Calculations on CsSrCl3 in Pnma with GGA-PBE yield a net magnetic moment μ of 0.00 μ_B/atom.

With r²SCAN, we obtain for rhombohedral EuHf₂LaN₄ in R3̄m a net magnetic moment μ of 0.00 μ_B/atom.

With r2SCAN+rVV10, we obtain for hexagonal As₃CsMn₄ in P6₃/mmc a net magnetic moment μ of 0.00 μ_B/atom.

Calculations on orthorhombic CuMnRbTe₂ in Cmme with r2SCAN+rVV10 yield a net magnetic moment μ of 0.00 μ_B/atom.

Calculations on tetragonal Ag₂BaRbTe₄ in I4mm with r²SCAN yield a net magnetic moment μ of 0.00 μ_B/atom.

Calculations on rhombohedral Ca₂HfO₆Ti in R3 with r2SCANh yield a net magnetic moment μ of 0.00 μ_B/atom.

Calculations on tetragonal antiperovskite AsCr₃N with GGA-PBE yield a net magnetic moment μ of 0.12 μ_B/atom.

With GGA-PBE, we obtain for tetragonal Cu₂O₄Y in I4₁/a a net magnetic moment μ of 0.00 μ_B/atom.

With r²SCAN, we obtain for Li4Ni3ScO8 in R-3m a net magnetic moment μ of 0.19 μ_B/atom.

With r²SCAN, we obtain for Li8CoO6 in P63cm a net magnetic moment μ of 0.33 μ_B/atom.

With r2SCAN+U, we obtain for monoclinic Cl₆CrPd in P2/c (remark: the magnetic order is undecided) a net magnetic moment μ of 0.00 μ_B/atom.

Calculations on orthorhombic CsFe₂NaO₄ in Pma2 with GGA-PBE yield a net magnetic moment μ of 0.00 μ_B/atom.

Calculations on tetragonal Al₄InP₅ in I4̄ with r²SCAN yield a net magnetic moment μ of 0.00 μ_B/atom.

Calculations on orthorhombic Bi₃Ir₅Sb₂Zr₅ in Imm2 with r2SCAN+D4 yield a net magnetic moment μ of 0.00 μ_B/atom.

Calculations on triclinic In₃S₅ in P1̄ with r²SCAN yield a net magnetic moment μ of 0.00 μ_B/atom.

Calculations on NaTl2MoF6 in Fm-3m with r²SCAN yield a net magnetic moment μ of 0.30 μ_B/atom.

Calculations on orthorhombic B₄V₂W in Immm with GGA-PBE yield a net magnetic moment μ of 0.00 μ_B/atom.

Calculations on orthorhombic Fe₄Si₂Y in Pnnm with r²SCAN yield a net magnetic moment μ of 1.31 μ_B/atom.

With r²SCAN, we obtain for orthorhombic BaS₄Y₂ in Cmcm a net magnetic moment μ of 0.00 μ_B/atom.

With HSE, we obtain for rhombohedral O₃RuTl in R3̄ a net magnetic moment μ of 0.00 μ_B/atom.

Calculations on hexagonal AsOsZr in P6̄2m with r²SCAN yield a net magnetic moment μ of 0.00 μ_B/atom.

Calculations on monoclinic KO₈P₂Ru in C2/m with r²SCAN yield a net magnetic moment μ of 0.00 μ_B/atom.

Calculations on KScO2 in Pna21 with r²SCAN yield a net magnetic moment μ of 0.00 μ_B/atom.

Calculations on orthorhombic Cu₃O₈Pd₂PtTl₂ in Pmm2 with r2SCAN+rVV10 yield a net magnetic moment μ of 0.00 μ_B/atom.

Calculations on YbBiO4 in P2/c with r²SCAN (remark: the magnetic order is undecided) yield a net magnetic moment μ of 0.17 μ_B/atom.

Calculations on YAlH3F9 in R3 with r²SCAN yield a net magnetic moment μ of 0.00 μ_B/atom.

With r2SCAN+rVV10, we obtain for tetragonal ClS₂Tl₅ in I4/mcm a net magnetic moment μ of 0.00 μ_B/atom.

Calculations on tetragonal Cu₂FeMnS₄ in I4̄2m with r²SCAN yield a net magnetic moment μ of 0.12 μ_B/atom.

With GGA-PBE, we obtain for hexagonal BCePt₂ in P6₂22 a net magnetic moment μ of 0.21 μ_B/atom.

With r²SCAN, we obtain for Rb4Na2Pd3H6 in C2/m a net magnetic moment μ of 0.00 μ_B/atom.

With GGA-PBE, we obtain for cubic strontium selenite in P2₁3 a net magnetic moment μ of 0.00 μ_B/atom.

With r²SCAN, we obtain for trigonal BaGa₂Ge₂ in P3̄m1 a net magnetic moment μ of 0.00 μ_B/atom.